Crystal  Symmetry  Case  Functional  Surface energy per unit area [J m⁻²]
(111)-oriented fluorite-type PtAl2 surface  -  film 13.6 angstroms in thickness  GGA-PBEsol  1.31
TlGaTe2  I4/mcm  (101) surface, 7.9 Å film  CHGNet 0.3.0 (machine-learned potential)  0.09